Computed values

Calculations on an ordered monolayer of the thiol C11H24S (R-SH → RS* + H*, R = undecyl, H* on a surface anion) on pristine (-111) facet of monoclinic-phase HfO2 (2-molecule cell, 4.58 molecules/nm²) with rev-vdW-DF2 (remark: not checked against measurements; protons moved, so the layer isn't quite the equation's product) yield a ΔE_rxn per molecule (vs uncoated surface + gas, negative if favourable) of -1.99 eV and an area-normalised energy of reaction between the uncoated substrate and the vapour (negative when exothermic) of -9.1 eV/nm².
With optB88-vdW on rev-vdW-DF2 geometries, we obtain for an ordered monolayer of the thiol C12H23F3S (R-SH → RS* + H*, R = 12,12,12-trifluorododecyl, H* on a surface anion) on alpha-phase Al2O3 with a clean exposed (0001) plane (3-molecule cell, 3.83 molecules/nm²) (remark: not checked against measurements; includes a rearrangement of the surface; a surface atom has sunk, which raises the work function, and another form may be as low) a ΔE_rxn per molecule (vs uncoated surface + gas, negative if favourable) of -2.79 eV.
Calculations on an ordered monolayer of the thiol C11H22S (R-SH → RS* + ½ H2, R = undec-10-enyl) on bare Cu(111) (3.64 molecules per nm², 1 per cell) with BEEF-vdW on rev-vdW-DF2 geometries (remark: not checked against measurements; without the metal adatoms that real thiolates bind) yield a ΔE_rxn per molecule (vs uncoated surface + gas, negative if favourable) of -1.25 eV.
With r2SCAN+rVV10 on rev-vdW-DF2 geometries, we obtain for an ordered monolayer of the phosphonic acid C8H19O3P (R-PO(OH)2 → RPO3H* + ½ H2, R = octyl) on bare W(110) (4.04 molecules per nm², 2 per cell) (remark: not checked against measurements) a ΔE_rxn per molecule (vs uncoated surface + gas, negative if favourable) of -3.52 eV and a surface work function prior to functionalisation of 5.02 eV.
Calculations on an ordered monolayer of the alkyne C10H18 (R-C≡CH → RCC* + ½ H2, R = octyl) on bare Mo(110) (4.09 molecules per nm², 2 per cell) with rev-vdW-DF2 (remark: not checked against measurements) yield a ΔE_rxn per molecule (vs uncoated surface + gas, negative if favourable) of -3.99 eV, an area-normalised energy of reaction between the uncoated substrate and the vapour (negative when exothermic) of -16.3 eV/nm² and a surface work function prior to functionalisation of 4.84 eV.
Calculations on an ordered monolayer of the carboxylic acid C9H18O2 (R-COOH → RCOO* + H*, R = octyl, H* on a surface anion) on TiO2(101) (anatase, clean surface) (2-molecule cell, 5.17 molecules/nm²) with r2SCAN+rVV10 on rev-vdW-DF2 geometries (remark: not checked against measurements) yield a ΔE_rxn per molecule (vs uncoated surface + gas, negative if favourable) of -1.91 eV.
Calculations on an ordered monolayer of the amine C4H11N (R-NH2 → RNH2*, R = butyl) on clean Cu2O(111) surface (1-molecule cell, 3.23 molecules/nm²) with rev-vdW-DF2 (remark: not checked against measurements; a non-stoichiometric surface may be more stable; includes a rearrangement of the surface) yield a ΔE_rxn per molecule (vs uncoated surface + gas, negative if favourable) of -1.93 eV and an area-normalised energy of reaction between the uncoated substrate and the vapour (negative when exothermic) of -6.2 eV/nm².
Calculations on an ordered monolayer of the phosphonic acid C8H19O3P (R-PO(OH)2 → RPO3H* + ½ H2, R = octyl) on bare Ru(0001) substrate (1-molecule cell, 3.97 molecules/nm²) with optB88-vdW on rev-vdW-DF2 geometries (remark: not checked against measurements) yield a ΔE_rxn per molecule (vs uncoated surface + gas, negative if favourable) of -2.96 eV.
Calculations on an ordered monolayer of the phosphonic acid C4H11O3P (R-PO(OH)2 → RPO3* + H2, R = butyl) on clean TiN(100) surface (2-molecule cell, 4.48 molecules/nm²) with BEEF-vdW on rev-vdW-DF2 geometries (remark: not checked against measurements) yield a ΔE_rxn per molecule (vs uncoated surface + gas, negative if favourable) of -2.42 eV and a surface work function prior to functionalisation of 3.14 eV.
Calculations on an ordered monolayer of the thiol C8H18S (R-SH → RS* + ½ H2, R = octyl) on bare Au(111) substrate (2-molecule cell, 5.49 molecules/nm²) with BEEF-vdW on rev-vdW-DF2 geometries (remark: not checked against measurements; without the metal adatoms that real thiolates bind; without the herringbone reconstruction) yield a ΔE_rxn per molecule (vs uncoated surface + gas, negative if favourable) of -0.28 eV.
With BEEF-vdW on rev-vdW-DF2 geometries, we obtain for an ordered monolayer of the alkyne C6H10 (R-C≡CH → RCC* + ½ H2, R = butyl) on bare Co(0001) (3.81 molecules per nm², 1 per cell) (remark: not checked against measurements) a ΔE_rxn per molecule (vs uncoated surface + gas, negative if favourable) of -1.54 eV and a surface work function prior to functionalisation of 5.13 eV.